transition-state theory on ωB97M-V//r2SCAN+rVV10 run on α-cristobalite SiO2(101) with 4.9 single silanols per nm², reaction O-WF5* + GeH4 → O-WHF4* + GeH3F (ligand swap with a co-reactant; following O-H* + WF6 → O-WF5* + HF; the grafted W is bonded to one O of the surface), 1.63 nm² cell (remark: not checked against measurements; the products lie above the transition state) finished: log10(rate/s⁻¹) per free site from the gas at 1 Torr, 100 °C = -13.9, log10(rate/s⁻¹) per free site from the gas at 1 Torr, 200 °C = -10.6, log10(rate/s⁻¹) per free site from the gas at 1 Torr, 300 °C = -8.5, log10(rate/s⁻¹) per free site from the gas at 1 Torr, 400 °C = -6.9, log10[k(100 °C)/s⁻¹], starting from the adsorbed state = -7.8, log10[k(200 °C)/s⁻¹], starting from the adsorbed state = -3.9
transition-state theory on HSE06-D3(BJ)//r2SCAN+rVV10 run on OH-terminated Si(111) (one OH per top-layer Si), etch step (*Si)3Si(OH) + HBr(g) → (*Si)3SiBr + H2O(g) (HBr replacing OH), 1.15 nm² surface cell (remark: r2SCAN+rVV10 missed its lab check on barriers; a higher saddle may lie on the way; the saddle covers only a later part of the step) finished: log10(r/s⁻¹) for barrier crossing per vacant site from the gas at 1 Torr and 25 °C = 0.5, log10(r/s⁻¹) for barrier crossing per vacant site from the gas at 1 Torr and 250 °C = 0.8, log10(r/s⁻¹) for barrier crossing per vacant site from the gas at 1 Torr and 600 °C = 1.0, log10(k/s⁻¹) for barrier crossing from the start of the reaction path at 25 °C = 1.6, log10(k/s⁻¹) for barrier crossing from the start of the reaction path at 250 °C = 6.3, log10(k/s⁻¹) for barrier crossing from the start of the reaction path at 600 °C = 8.7